Simulation summary

* amorphous In-Zn mixed oxide with a molar In-to-Zn ratio of 2:1, In atom (bonded to 6 O; 2.03 Å from the defect) at an O vacancy (charge +2; the missing O was bonded to 3 In and 1 Zn; nearest metals In at 2.0 Å, Zn at 2.4 Å, In at 2.5 Å, In at 2.6 Å and Zn at 3.2 Å): r²SCAN (remark: such values missed their lab check, which had only other elements; a learned potential made the glass) ¹¹⁵In nuclear quadrupole coupling constant (C_Q) -107 MHz, asymmetry parameter η of the electric field gradient tensor 0.77
* amorphous In-Ga mixed oxide with a molar In-to-Ga ratio of 1:1, In atom (bonded to 6 O; 3.02 Å from the defect) at an O vacancy holding one H (charge -1; as H on metal; the missing O was bonded to 3 In and 1 Ga; nearest metals Ga at 1.5 Å, In at 2.4 Å, In at 2.4 Å, In at 2.5 Å and Ga at 3.6 Å): LAK on r2SCAN geometries (remark: such values missed their lab check, which had only other elements; a learned potential made the glass; it may ionize in a larger cell; metals trap two of the electrons, and in HSE06 such forms are almost never as stable as charge +1) ¹¹⁵In nuclear quadrupole coupling constant (C_Q) 204 MHz
* amorphous InGaZnO_x (In/Ga/Zn molar ratio 3/1/2), In atom (bonded to 7 O; to 5 O without the defect; 2.85 Å from the defect) at interstitial H (charge +1; as a hydroxyl; nearest metals Zn at 2.5 Å, In at 2.5 Å, In at 2.8 Å, In at 2.9 Å and Ga at 2.9 Å): LAK on r2SCAN geometries (remark: such values missed their lab check, which had only other elements; a learned potential made the glass) ¹¹⁵In nuclear quadrupole coupling constant (C_Q) -463 MHz
* amorphous InGaZnO_x (In/Ga/Zn molar ratio 3/2/1), In atom (bonded to 6 O; 3.94 Å from the defect) at an O vacancy (charge +2; the missing O was bonded to 1 In and 2 Ga; nearest metals In at 2.2 Å, Ga at 2.4 Å, Ga at 3.2 Å, In at 3.7 Å and Ga at 3.8 Å): HSE06 on r2SCAN geometries (remark: such values missed their lab check, which had only other elements; a learned potential made the glass) ¹¹⁵In nuclear quadrupole coupling constant (C_Q) -155 MHz
* amorphous In-Ga mixed oxide with a molar In-to-Ga ratio of 2:1, In atom (bonded to 6 O at 2.11 to 2.29 Å), non-defective cell, melt-quench realization 3: HSE06 on r2SCAN geometries (remark: such values missed their lab check, which had only other elements; a learned potential made the glass) ¹¹⁵In nuclear quadrupole coupling constant (C_Q) 140 MHz
* amorphous In-Zn mixed oxide with a molar In-to-Zn ratio of 5:1, In atom (bonded to 6 O at 2.09 to 2.50 Å), non-defective cell, melt-quench realization 6: r²SCAN (remark: such values missed their lab check, which had only other elements; a learned potential made the glass) ¹¹⁵In nuclear quadrupole coupling constant (C_Q) -241 MHz, asymmetry parameter η of the electric field gradient tensor 0.60
* amorphous In-Ga mixed oxide with a molar In-to-Ga ratio of 1:5, In atom (bonded to 6 O; 3.53 Å from the defect) at an O vacancy (charge 0; the missing O was bonded to 3 Ga; nearest metals Ga at 1.4 Å, Ga at 1.8 Å, Ga at 2.2 Å, Ga at 3.4 Å and Ga at 3.4 Å): LAK on r2SCAN geometries (remark: such values missed their lab check, which had only other elements; a learned potential made the glass) ¹¹⁵In nuclear quadrupole coupling constant (C_Q) 236 MHz
* amorphous InGaZnO_x (In/Ga/Zn molar ratio 2/1/3), In atom (bonded to 6 O at 2.10 to 2.39 Å), non-defective cell, melt-quench realization 3: HSE06 on r2SCAN geometries (remark: such values missed their lab check, which had only other elements; a learned potential made the glass) ¹¹⁵In nuclear quadrupole coupling constant (C_Q) 148 MHz
* amorphous InGaZnO_x (In/Ga/Zn molar ratio 1/1/2), In atom (bonded to 5 O; 2.74 Å from the defect) at an O vacancy (charge 0; the missing O was bonded to 1 In and 2 Zn; nearest metals Zn at 1.9 Å, Zn at 2.0 Å, Ga at 2.7 Å, In at 2.7 Å and Zn at 3.5 Å): r²SCAN (remark: such values missed their lab check, which had only other elements; a learned potential made the glass) ¹¹⁵In nuclear quadrupole coupling constant (C_Q) 287 MHz, asymmetry parameter η of the electric field gradient tensor 0.69
* amorphous In-Ga oxide (In:Ga = 3:1), In atom (bonded to 6 O at 2.01 to 2.37 Å), defect-free, quenched sample 6: r²SCAN (remark: such values missed their lab check, which had only other elements; a learned potential made the glass) ¹¹⁵In nuclear quadrupole coupling constant (C_Q) -248 MHz, asymmetry parameter η of the electric field gradient tensor 0.44
* amorphous InGaZnO_x (In/Ga/Zn molar ratio 4/1/1), In atom (bonded to 6 O; 2.58 Å from the defect) at an O vacancy holding one H (charge -1; as H on metal; the missing O was bonded to 1 In and 2 Ga; nearest metals Ga at 1.6 Å, In at 1.7 Å, Ga at 2.1 Å, In at 3.5 Å and In at 3.6 Å): LAK on r2SCAN geometries (remark: such values missed their lab check, which had only other elements; a learned potential made the glass; it may ionize in a larger cell; metals trap two of the electrons, and in HSE06 such forms are almost never as stable as charge +1) ¹¹⁵In nuclear quadrupole coupling constant (C_Q) -162 MHz
* amorphous InGaZnO_x (In/Ga/Zn molar ratio 5/1/6), In atom (with a share of the trapped electrons; neighbours O at 2.10, 2.32, 2.35, 2.39 and 2.47 Å; nearest metal Zn at 2.72 Å; 2.86 Å from the defect) at interstitial H (charge -1; as a hydroxyl; nearest metals Zn at 2.6 Å, In at 2.7 Å, Ga at 2.8 Å, In at 2.9 Å and In at 2.9 Å): HSE06 on r2SCAN geometries (remark: such values missed their lab check, which had only other elements; a learned potential made the glass; it may ionize in a larger cell; metals trap two of the electrons, and in HSE06 such forms are almost never as stable as charge +1) ¹¹⁵In nuclear quadrupole coupling constant (C_Q) -414 MHz, asymmetry parameter η of the electric field gradient tensor 0.06
* amorphous InGaZnO_x (In/Ga/Zn molar ratio 10/1/1), In atom (bonded to 6 O at 2.14 to 2.25 Å), non-defective cell, melt-quench realization 5: r²SCAN (remark: such values missed their lab check, which had only other elements; a learned potential made the glass) ¹¹⁵In nuclear quadrupole coupling constant (C_Q) 74 MHz, asymmetry parameter η of the electric field gradient tensor 0.72
* amorphous InGaZnO_x (In/Ga/Zn molar ratio 2/1/2), In atom (bonded to 5 O; 3.29 Å from the defect) at an O vacancy holding two H (charge +2; as one H on metal and a hydroxyl; the missing O was bonded to 1 In, 1 Ga and 1 Zn; nearest metals Ga at 1.7 Å, In at 2.3 Å, Zn at 2.4 Å, In at 3.3 Å and Zn at 3.4 Å): HSE06 on r2SCAN geometries (remark: such values missed their lab check, which had only other elements; a learned potential made the glass) ¹¹⁵In nuclear quadrupole coupling constant (C_Q) 107 MHz
* amorphous InGaZnO_x (In/Ga/Zn molar ratio 3/1/1), In atom (bonded to 6 O; to 5 O without the defect; 3.83 Å from the defect) at interstitial H (charge -1; as H on metal; nearest metals Zn at 1.6 Å, In at 1.9 Å, In at 3.0 Å, In at 3.4 Å and In at 3.5 Å): LAK on r2SCAN geometries (remark: such values missed their lab check, which had only other elements; a learned potential made the glass; usually not the lowest form at this charge) ¹¹⁵In nuclear quadrupole coupling constant (C_Q) -173 MHz
* a-In$_{2}$O$_{3}$, In atom (bonded to 5 O; 2.74 Å from the defect) at interstitial H (charge -1; as a hydroxyl; nearest metals In at 2.3 Å, In at 2.7 Å, In at 2.7 Å, In at 2.8 Å and In at 3.1 Å): HSE06 on r2SCAN geometries (remark: such values missed their lab check, which had only other elements; a learned potential made the glass; it may ionize in a larger cell; metals trap two of the electrons, and in HSE06 such forms are almost never as stable as charge +1; includes a lasting rearrangement of the glass) ¹¹⁵In nuclear quadrupole coupling constant (C_Q) 183 MHz
* amorphous InGaZnO4, In atom (bonded to 5 O; to 6 O without the defect; 3.79 Å from the defect) at an O vacancy with one H 2.3 Å away (charge -1; as H on metal; the missing O was bonded to 3 In and 1 Ga; the metals nearest to the vacant site are In at 1.9 Å, In at 1.9 Å, Ga at 2.1 Å, In at 2.6 Å and Ga at 3.6 Å): LAK on r2SCAN geometries (remark: such values missed their lab check, which had only other elements; a learned potential made the glass; it may ionize in a larger cell; metals trap two of the electrons, and in HSE06 such forms are almost never as stable as charge +1) ¹¹⁵In nuclear quadrupole coupling constant (C_Q) 134 MHz
* amorphous In-Zn mixed oxide with a molar In-to-Zn ratio of 1:3, In atom (bonded to 6 O; 3.49 Å from the defect) at interstitial H (charge +1; as a hydroxyl; nearest metals Zn at 2.2 Å, Zn at 2.5 Å, In at 2.7 Å, In at 2.8 Å and Zn at 2.8 Å): HSE06 on r2SCAN geometries (remark: such values missed their lab check, which had only other elements; a learned potential made the glass; the sign means little, as η is near 1) ¹¹⁵In nuclear quadrupole coupling constant (C_Q) -211 MHz
* amorphous InGaZnO_x (In/Ga/Zn molar ratio 2/1/1), In atom (bonded to 7 O; 3.49 Å from the defect) at an O vacancy with one H 2.2 Å away (charge -1; as H on metal; the missing O was bonded to 1 In and 2 Ga; the metals nearest to the vacant site are Ga at 1.0 Å, Ga at 1.8 Å, In at 2.7 Å, In at 3.0 Å and Zn at 3.4 Å): HSE06 on r2SCAN geometries (remark: such values missed their lab check, which had only other elements; a learned potential made the glass; metals trap two of the electrons, and in HSE06 such forms are almost never as stable as charge +1; the sign means little, as η is near 1) ¹¹⁵In nuclear quadrupole coupling constant (C_Q) -231 MHz
* amorphous InGaZnO_x (In/Ga/Zn molar ratio 5/1/3), In atom (bonded to 5 O and 1 H; to 5 O without the defect; 2.34 Å from the defect) at an O vacancy with one H 2.4 Å away (charge -1; as H on metal; the missing O was bonded to 2 In, 1 Ga and 1 Zn; the metals nearest to the vacant site are In at 1.5 Å, In at 1.8 Å, Zn at 2.6 Å, Ga at 2.9 Å and Zn at 3.7 Å): HSE06 on r2SCAN geometries (remark: such values missed their lab check, which had only other elements; a learned potential made the glass; it may ionize in a larger cell; metals trap two of the electrons, and in HSE06 such forms are almost never as stable as charge +1; the sign means little, as η is near 1) ¹¹⁵In nuclear quadrupole coupling constant (C_Q) 136 MHz
* amorphous In-Ga oxide (In:Ga = 1:2), In atom (with a share of the trapped electrons; neighbours O at 2.13, 2.18, 2.23, 2.25 and 2.55 Å; nearest metal In at 2.86 Å; 4.11 Å from the defect) at an O vacancy holding one H (charge -1; as H on metal; the missing O was bonded to 3 Ga; nearest metals Ga at 1.9 Å, Ga at 2.1 Å, Ga at 2.4 Å, Ga at 2.7 Å and Ga at 3.4 Å): HSE06 on r2SCAN geometries (remark: such values missed their lab check, which had only other elements; a learned potential made the glass; it may ionize in a larger cell; metals trap two of the electrons, and in HSE06 such forms are almost never as stable as charge +1) ¹¹⁵In nuclear quadrupole coupling constant (C_Q) 335 MHz, asymmetry parameter η of the electric field gradient tensor 0.16
* amorphous InGaZnO_x (In/Ga/Zn molar ratio 4/2/3), In atom (neighbours O at 2.06, 2.10, 2.11, 2.11 and 2.28 Å; nearest metal Zn at 2.99 Å; 2.26 Å from the defect) at an O vacancy (charge +2; the missing O was bonded to 4 In; nearest metals In at 2.3 Å, In at 2.5 Å, In at 2.6 Å, Zn at 3.2 Å and In at 3.4 Å): HSE06 on r2SCAN geometries (remark: such values missed their lab check, which had only other elements; a learned potential made the glass) ¹¹⁵In nuclear quadrupole coupling constant (C_Q) 219 MHz, asymmetry parameter η of the electric field gradient tensor 0.18
* amorphous InGaZnO_x (In/Ga/Zn molar ratio 1/4/1), In atom (bonded to 6 O; 2.52 Å from the defect) at interstitial H (charge +1; as a hydroxyl; nearest metals Ga at 2.3 Å, In at 2.5 Å, In at 2.5 Å, Ga at 2.6 Å and Ga at 2.8 Å): LAK on r2SCAN geometries (remark: such values missed their lab check, which had only other elements; a learned potential made the glass) ¹¹⁵In nuclear quadrupole coupling constant (C_Q) -125 MHz